First-principles data

Compound; Case; Theory; Remark; Result
Cu-decorated Σ5 (210)[001] symmetric tilt GB in face-centred cubic Rh; substituting for Rh, 1.24 solute atoms per nm²; PBEsol + Landauer transport; "the same calculation in r2SCAN missed its lab check on pure metals' clean boundaries; may not be converged"; "solute-induced increase in specific grain boundary resistance 0.045 fΩ m²; area-normalized resistance 0.363 fΩ m²; mean electron reflectivity 45.9 %; Landauer G/A 1.265 ×10¹⁵ S/m²"
Si-decorated Σ5 (310)[001] symmetric tilt GB in face-centred cubic Cu; substituting for Cu, 4.95 solute atoms per nm²; LAK + Landauer transport; "the same calculation in r2SCAN missed its lab check on pure metals' clean boundaries; may not be converged"; "solute-induced increase in specific grain boundary resistance 0.297 fΩ m²; area-normalized resistance 0.454 fΩ m²; mean electron reflectivity 34.1 %; Landauer G/A 0.7514 ×10¹⁵ S/m²"
H at the Σ3 (110) twist grain boundary in bcc Mo; interstitial, 2.37 solute atoms per nm²; r2SCAN + Landauer transport; "this method missed its lab check on pure metals' clean boundaries; may not be converged"; "solute-induced increase in specific grain boundary resistance 0.038 fΩ m²; area-normalized resistance 0.798 fΩ m²; mean electron reflectivity 48.0 %; Landauer G/A 0.6015 ×10¹⁵ S/m²"
Sn on the Ru site at the Σ3 (112)[1-10] symmetric tilt grain boundary of CsCl-type RuAl; 2.29 solute atoms per nm²; LAK + Landauer transport; "the same calculation in r2SCAN missed its lab check on pure metals' clean boundaries; may not be converged"; "solute-induced increase in specific grain boundary resistance 0.581 fΩ m²; area-normalized resistance 1.28 fΩ m²; mean electron reflectivity 63.6 %; Landauer G/A 0.4973 ×10¹⁵ S/m²"
fcc Ir Σ3(111)[1-10] symmetric tilt GB (coherent twin) with Cu solute; substituting for Ir, 1.3 solute atoms per nm²; LAK + Landauer transport; "the same calculation in r2SCAN missed its lab check on pure metals' clean boundaries; may not be converged"; "solute-induced increase in specific grain boundary resistance 0.104 fΩ m²; area-normalized resistance 0.203 fΩ m²; mean electron reflectivity 27.4 %; Landauer G/A 1.350 ×10¹⁵ S/m²"
C_i at the (011) twin boundary in NiSi (MnP structure); 1.51 solute atoms per nm²; LAK + Landauer transport; "the same calculation in r2SCAN missed its lab check on pure metals' clean boundaries; may not be converged"; "solute-induced increase in specific grain boundary resistance -0.2 fΩ m²; area-normalized resistance 1.69 fΩ m²; mean electron reflectivity 48.6 %; Landauer G/A 0.2876 ×10¹⁵ S/m²"
Σ5 (310)[001] symmetric tilt grain boundary in L1_2-type Al3Sc doped with interstitial carbon; 0.95 solute atoms per nm²; r2SCAN + Landauer transport; "this method missed its lab check on pure metals' clean boundaries; may not be converged"; "solute-induced increase in specific grain boundary resistance 0.18 fΩ m²; area-normalized resistance 1.98 fΩ m²; mean electron reflectivity 53.3 %; Landauer G/A 0.2700 ×10¹⁵ S/m²"
Cl substituting for Al at the Σ5 (210)[001] symmetric tilt grain boundary in CsCl-type NiAl; 5.45 solute atoms per nm²; LAK + Landauer transport; "the same calculation in r2SCAN missed its lab check on pure metals' clean boundaries; may not be converged"; "solute-induced increase in specific grain boundary resistance 0.672 fΩ m²; area-normalized resistance 1.52 fΩ m²; mean electron reflectivity 60.7 %; Landauer G/A 0.3984 ×10¹⁵ S/m²"
F guest atom in an interstitial hole of the asymmetric 70° (10 -6 -4 1)/(8 -6 -2 -9) grain boundary of A3 (hcp) Ru; site ranked 3 of 79 from the most stable by a learned potential, 0.99 solute atoms per nm²; PBEsol + Landauer transport; the same calculation in r2SCAN missed its lab check on pure metals' clean boundaries; "solute-induced increase in specific grain boundary resistance 0.017 fΩ m²; area-normalized resistance 0.780 fΩ m²; mean electron reflection probability for incidence from the (10 -6 -4 1) grain 52.1 %; mean electron reflection probability for incidence from the (8 -6 -2 -9) grain 57.9 %; Landauer G/A 0.7061 ×10¹⁵ S/m²"
interstitial fluorine impurity at the (131) twin interface in C54 TiSi2; 2.74 solute atoms per nm², with a the shortest axis and c the longest; PBEsol + Landauer transport; "the same calculation in r2SCAN missed its lab check on pure metals' clean boundaries; may not be converged"; "solute-induced increase in specific grain boundary resistance -0.030 fΩ m²; area-normalized resistance 1.89 fΩ m²; mean electron reflectivity 54.0 %; Landauer G/A 0.2864 ×10¹⁵ S/m²"
Al substituting for Rh at the asymmetric 52.2° grain boundary (3 -4 0)/(2 -11 10) (Σ75) in CsCl-type RhAl; lowest arrangement found, 3.01 antisite atoms per nm²; r2SCAN + Landauer transport; "this method missed its lab check on pure metals' clean boundaries; includes any change in the boundary's own structure"; solute-induced increase in specific grain boundary resistance -0.61 fΩ m²